formula  case  theory  remark  mean energy of the majority-spin Ga s level in the conduction band (above the valence band edge) [eV]  bottom of the majority-spin Ga s level in the conduction band (above the valence band edge) [eV]  top of the majority-spin Ga s level in the conduction band (above the valence band edge) [eV]  filling of the majority-spin Ga s level in the conduction band [%]  share on Ga of the majority-spin Ga s level in the conduction band [%]
ZnSe (space group F-43m) doped with 3.4×10²⁰ cm⁻³ Ga occupying 1.56% of the Zn sublattice  periodic array of neutral dopants, at the undoped r2SCAN lattice, no spin-orbit coupling  TASK on r²SCAN geometries  not checked against measurements; its carriers are neither clearly free nor bound  2.85  2.77  2.91  95  36